DFT results

Tl<sub>2</sub>BaTiF<sub>8</sub> in P2/m was studied in r²SCAN shifted to the HSE06 gap, where its refractive index at 589 nm (at 39° from a) equals 1.69, its refractive index at 589 nm (at 45° from c) equals 1.76 and its refractive index at 589 nm (along b) equals 1.76.